Simulation summary

SnS-type PbGeSe$_{2}$ monolayer, GeSe side up and PbSe side down, coherent polarization reversal at fixed lattice | DFT-LDA (remark: not checked against measurements) | ferroelectric switching barrier: 46.91 meV per 4-atom cell